DFT results

Q: What does HSE06 give for TiGe in P213 (on the lattice of CrGe)?
A: The theoretical bandgap energy is 0.00 eV.